Simulation summary

compound; case; theory; remark; result
one Na adatom on freestanding perfect h-BN monolayer with the in-plane lattice expanded by 4% biaxially; -; rev-vdW-DF2 on r2SCAN+rVV10 geometries; the same calculation in r2SCAN+rVV10 missed its lab check; "binding energy (at its deepest site, against the free atom, positive if bound) 0.15 eV; energy relative to the free atom (at the transition state for passing through) 8.25 eV"
aqueous half-reaction [VOF2(HF)(H2O)2]⁺ + e⁻ ⇌ [VF3(OH)(H2O)2]; -; ωB97M-V/C-PCM//B3LYP-D4 with no outer waters and a literature proton hydration energy; the same calculation in ωB97M-V/SMD missed its lab check; standard reduction potential vs SHE 2.36 V
an O vacancy with 2 N in place of 2 O beside it near the interface of amorphous Al2O3 on amorphous InGaZnO4; 5.1 Å into the amorphous Al2O3 from interface 1; HSE06; "one site in one model; a nearby site is lower; a lower state of another sort isn't counted; a lower structure may be missing; includes a wider rearrangement of the stack; not checked against measurements"; passivation reaction energy (negative if exothermic) exchanging atoms with N2 molecules and O2 molecules (Fermi level at mid-gap of amorphous InGaZnO4) 7.90 eV
α-cristobalite SiO2(101) with 4.9 single silanols per nm²; "reaction O-Si(SiCl3)Cl2* + H2O → O-Si(SiCl3)Cl(OH)* + HCl (co-reactant's ligand exchange; following O-H* + Si2Cl6 → O-Si(SiCl3)Cl2* + HCl; the grafted Si is bonded to one O of the surface; SiCl3 = trichlorosilyl), 1.63 nm² cell"; transition-state theory on ωB97M-V//r2SCAN+rVV10; r2SCAN+rVV10 missed its lab check on barriers; "log10 of the rate of crossing the barrier in s⁻¹ (from the gas at 1 Torr, per free site, 100 °C) 1.9; log10 of the rate of crossing the barrier in s⁻¹ (from the gas at 1 Torr, per free site, 200 °C) 1.9; log10 of the rate of crossing the barrier in s⁻¹ (from the gas at 1 Torr, per free site, 300 °C) 2.0; log10 of the rate of crossing the barrier in s⁻¹ (from the gas at 1 Torr, per free site, 400 °C) 2.0; log10 of the rate constant of crossing the barrier in s⁻¹ (from the adsorbed state, 100 °C) 5.0; log10 of the rate constant of crossing the barrier in s⁻¹ (from the adsorbed state, 200 °C) 6.5"
wurtzite AlN with Sc on 25% of the cation sites; (0001) film at -1% biaxial strain, one quasi-random Al36Sc12N48 cell, single domain; r2SCAN+rVV10; not checked against measurements; "elastic constant C11 344 GPa; elastic constant C12 159 GPa; elastic constant C13 132 GPa; elastic constant C33 275 GPa; elastic constant C44 100 GPa"
fourth transition state in the aqueous cleavage of the Si-Si bond of SiHF-Si on an edge of a ten-atom cage cut from silicon and capped with H, as on a (100) face (a cluster model of silicon) by F⁻; "3 further explicit waters, etchant at 1 mol/L, associative path; at this point: H transfer"; B3LYP-D4/C-PCM; -; "Si-Si distance (bond to the leaving group) 4.262 Å; magnitude of the imaginary frequency 902 cm-1"
amorphous In-Ga-Zn oxide (In:Ga:Zn = 3:1:1); "O atom (neighbours Ga at 1.87 Å (which has 3 O), In at 2.07 Å (4 O), In at 2.17 Å (5 O); 2.15 Å from the defect) at an O vacancy (charge +1; the missing O was bonded to 2 In and 1 Ga; nearest metals Ga at 1.9 Å, In at 2.2 Å, In at 2.6 Å, In at 3.5 Å and In at 3.7 Å)"; HSE06 on r2SCAN geometries; "a learned potential made the glass; it may ionize in a larger cell; this form is never the stable one in HSE06"; "net s spin on the atom (in its PAW sphere) 0.013 electrons; net p spin on the atom (in its PAW sphere) 0.025 electrons"
amorphous In-Ga-Zn oxide (In:Ga:Zn = 5:1:6); "O atom (bonded to 2 In, 1 Ga and 1 Zn; 3.94 Å from the defect) at an O vacancy holding one H (charge -1; as H on metal; the missing O was bonded to 1 In and 3 Zn; nearest metals Zn at 1.6 Å, Zn at 1.8 Å, In at 2.0 Å, Zn at 2.2 Å and Zn at 3.1 Å)"; r2SCAN; "such values missed their lab check; a learned potential made the glass; it may ionize in a larger cell; metals trap two of the electrons, and in HSE06 such forms are almost never as stable as charge +1"; "quadrupole coupling C_Q of ¹⁷O 3.33 MHz; field-gradient asymmetry η 0.56"